At the harmonic transition-state theory on r2SCAN+rVV10//rev-vdW-DF2 level, HCOOH* → COOH* + H* on Ru(0001) with 0.6 p-cymene molecules per nm² preadsorbed (1.59 nm² cell, cymene: p-cymene) (remark: the same calculation in rev-vdW-DF2 missed its lab check on clean surfaces' barriers) shows a decadic logarithm of the forward rate coefficient in s⁻¹ at 200 °C of 12.2, a decadic logarithm of the forward rate coefficient in s⁻¹ at 300 °C of 12.2, a decadic logarithm of the forward rate coefficient in s⁻¹ at 400 °C of 12.2 and a log10 of the site-normalized backward rate constant in s⁻¹ at unit coverages, 300 °C of 3.2.
At the harmonic transition-state theory on RPBE//rev-vdW-DF2 level, the Ir(acac)3* → Ir(CH3C(O)CC(CH3)O)(acac)2* + H* step on iridium (111) bearing 15.5 adsorbed Zn atoms per nm² (1.61 nm² cell, acac: acetylacetonate) (remark: the barrier may be too high, as the path starts above the reactants' lowest state; may be too fast, as any rise to the separated fragments isn't counted; the reactant is unbound in this method, so this means little) shows a decadic logarithm of the forward rate coefficient in s⁻¹ at 200 °C of -36.2, a decadic logarithm of the forward rate coefficient in s⁻¹ at 300 °C of -28.0 and a decadic logarithm of the forward rate coefficient in s⁻¹ at 400 °C of -22.2.
According to harmonic transition-state theory on optB88-vdW//rev-vdW-DF2, the reaction AlF* + H* → Al* + HF* on Rh(100) (remark: the same calculation in rev-vdW-DF2 missed its lab check on barriers; no saddle was found on the path) has a log10(k_f/s⁻¹) at 200 °C, per site at unit coverages of -9.0, a log10(k_f/s⁻¹) at 300 °C, per site at unit coverages of -4.8 and a log10(k_f/s⁻¹) at 400 °C, per site at unit coverages of -1.8.
According to harmonic transition-state theory on rev-vdW-DF2, the bond-breaking step CH3CH2I* → CH2CH2I* + H* on chlorine-precovered molybdenum (110), 8.9 Cl nm⁻² (1.12 nm² cell) (remark: this method missed its lab check on clean surfaces' barriers; the barrier may be too high, as the path starts above the reactants' lowest state; the layer rearranges into a higher form than its reference, and a lower one may exist) has a decadic logarithm of the forward rate coefficient in s⁻¹ at 200 °C of -5.3, a decadic logarithm of the forward rate coefficient in s⁻¹ at 300 °C of -2.4, a decadic logarithm of the forward rate coefficient in s⁻¹ at 400 °C of -0.3 and a common logarithm of the reaction probability per surface collision from the gas phase at 300 °C, layer blocking not included of -16.1.
At the harmonic transition-state theory on rev-vdW-DF2 level, the reaction Ru(C6H6)(chd)* → Ru(cyclo[CCHCHCHCHCH])(chd)* + H* on Al-terminated RuAl(100) precovered with 6.2 CH3 per nm² (1.61 nm² cell, chd: 1,3-cyclohexadiene) (remark: this method missed its lab check on clean surfaces' barriers; the barrier may be too high, as the path starts above the reactants' lowest state; may be too fast, as any rise to the separated fragments isn't counted) shows a decadic logarithm of the forward rate coefficient in s⁻¹ at 200 °C of -9.4, a decadic logarithm of the forward rate coefficient in s⁻¹ at 300 °C of -5.6, a decadic logarithm of the forward rate coefficient in s⁻¹ at 400 °C of -2.9 and a common logarithm of the reaction probability per surface collision from the gas phase at 300 °C, layer blocking not included of -16.9.
According to harmonic transition-state theory on r2SCAN+rVV10//rev-vdW-DF2, the reaction Ni(tmeda)Cl2* → NiCl2* + tmeda* on Al-terminated NiAl(100) (tmeda: tetramethylethylenediamine) (remark: the same calculation in rev-vdW-DF2 missed its lab check on barriers; may be bound too weakly, as this method favours another spin; the barrier may be far too high, as the path may not begin at the reactant's lowest pose; it probably has a faster way to split; only an estimate, as no saddle converged) has a decadic logarithm of the forward rate coefficient in s⁻¹ at 200 °C of 1.6, a decadic logarithm of the forward rate coefficient in s⁻¹ at 300 °C of 3.9, a decadic logarithm of the forward rate coefficient in s⁻¹ at 400 °C of 5.5, a log10 of the site-normalized backward rate constant in s⁻¹ at unit coverages, 300 °C of 4.6 and a log10 of the reactive sticking coefficient at 300 °C of 0.0.
At the harmonic transition-state theory on RPBE//rev-vdW-DF2 level, the reaction Al(CH3CH(CH2)CH3)2(Me-amd)* → Al(CH3CH(CH2)CH3)2* + Me-amd* on Al-terminated Ni2Al3(10-11) (Me-amd: N,N'-dimethylacetamidinate) shows a decadic logarithm of the forward rate coefficient in s⁻¹ at 200 °C of 12.3, a decadic logarithm of the forward rate coefficient in s⁻¹ at 300 °C of 12.7, a decadic logarithm of the forward rate coefficient in s⁻¹ at 400 °C of 13.0, a log10 of the site-normalized backward rate constant in s⁻¹ at unit coverages, 300 °C of 3.8 and a log10 of the reactive sticking coefficient at 300 °C of -7.0.